Computed values

[MACE-MPA-0 (machine-learned potential)] Sc2GaAl3N6 in P3m1, no. 156, neutral V_Sc defect (site 1 of 2), pure-element reservoirs, 48-atom supercell: E_f = 6.1 eV
[PET-OMAD-S (machine-learned potential)] MgPtPd4 in Cmmm, neutral B interstitial, 36-atom cell, from the pure elements: E_f = -1.1 eV
[DFT (PBEsol)] ScZn2BiO6 in R3, neutral Sc vacancy, 40-atom cell, from the pure elements: E_f = 13.2 eV
[r2SCAN meta-GGA] Nb2WMoSe8 in P3m1, no. 156, neutral V_Nb defect (site 2 of 2), pure-element reservoirs, 36-atom supercell (remark: doubtful: it includes the strain energy of another functional's geometry): E_f = 4.9 eV
[PET-MAD-S 1.6 (machine-learned potential)] In2Sb2SeTe5 in Cm, no. 8, neutral In_i defect, pure-element reservoirs, 30-atom supercell (remark: doubtful: it includes the strain energy of another functional's geometry): E_f = 0.3 eV
[HSE06 hybrid DFT] Sn2Ge4SeTe5 in Pm, neutral Sn interstitial, 48-atom cell, from the pure elements (remark: doubtful: it includes the strain energy of another functional's geometry): E_f = 1.1 eV
[r2SCAN meta-GGA] ZnAl in P4/nmm, no. 129, neutral C_i defect, 32-atom supercell, Al-rich conditions (remark: doubtful): E_f = 1.3 eV
[SOGGA] Mg3HfNi4 in P4/mmm, no. 123, neutral H_i defect, pure-element reservoirs, 32-atom supercell (remark: doubtful: it includes the strain energy of another functional's geometry): E_f = -0.4 eV
[DFT (PBEsol)] Ta2Rh5Ni in Pbam, neutral Rh vacancy (site 3 of 3), 32-atom cell, from the pure elements: E_f = 2.8 eV
[MACE-MPA-0 (machine-learned potential)] Y2IrNi in P4/mmm, no. 123, neutral Ir_Y defect, pure-element reservoirs, 32-atom supercell: E_f = 2.4 eV
[PET-OMat-S (machine-learned potential)] TaVMo8Si6 in C2, no. 5, neutral Vac_Si defect (next to 8 Mo, 1 Ta and 1 V), pure-element reservoirs, 32-atom supercell: E_f = 3.3 eV
[r2SCAN meta-GGA] Ca3MnN3 in Cmcm, no. 63, neutral V_Mn defect, pure-element reservoirs, 56-atom supercell: E_f = 5.2 eV
[DFT (PBEsol)] Cd3ZnS3Te in P3m1, no. 156, neutral Te_S defect (next to 4 Cd), pure-element reservoirs, 32-atom supercell: E_f = 0.8 eV
[DFT (PBEsol)] Zn4S2SeTe in P3m1, no. 156, neutral V_S defect (site 1 of 4), pure-element reservoirs, 48-atom supercell: E_f = 3.5 eV
[r2SCAN meta-GGA] SrY3In4 in P4/mmm, neutral Sr-on-Y antisite (site 3 of 3), 32-atom cell, from the pure elements: E_f = 0.5 eV
[PET-MAD-S 1.6 (machine-learned potential)] Hf2TaS2Se4 in P3m1, no. 156, neutral V_Ta defect, pure-element reservoirs, 36-atom supercell (remark: doubtful: it includes the strain energy of another functional's geometry): E_f = 3.5 eV
[PBEsol+D3] Ga4Al3As7 in R3, no. 146, neutral V_Ga defect (site 1 of 2), pure-element reservoirs, 56-atom supercell (remark: doubtful: it includes the strain energy of another functional's geometry): E_f = 3.6 eV
[r2SCAN+SOC] Cs3Ag3P2 in R-3m, no. 166, neutral V_P defect, pure-element reservoirs, 32-atom supercell (remark: doubtful: it includes the strain energy of another functional's geometry): E_f = 2.8 eV
[MACE-MPA-0 (machine-learned potential)] SrBi2HfO6 in R3, neutral O interstitial, 30-atom cell, from the pure elements: E_f = 0.4 eV
[DFT-LDA] CsFeS2O8 in P-3, neutral O vacancy (2-fold site), 36-atom cell, from the pure elements (remark: not the ground state; doubtful: it includes the strain energy of another functional's geometry): E_f = 3.1 eV
[PET-MAD-S 1.6 (machine-learned potential)] ZrTiCSe in P63mc, no. 186, neutral V_C defect, pure-element reservoirs, 32-atom supercell: E_f = 2.8 eV
[optB86b-vdW] In3AlAs4 in P3m1, no. 156, neutral As_Al defect, pure-element reservoirs, 32-atom supercell (remark: doubtful: it includes the strain energy of another functional's geometry): E_f = 1.8 eV
[BEEF-vdW] Hf2Sn2S7Se in Pm, no. 6, neutral V_S defect (site 6 of 7), pure-element reservoirs, 24-atom supercell (remark: doubtful: it includes the strain energy of another functional's geometry): E_f = 1.6 eV
[MACE-MPA-0 (machine-learned potential)] Hf3Zr3NiSb2 in P31m, no. 157, neutral Zr_Hf defect, pure-element reservoirs, 27-atom supercell: E_f = -0.1 eV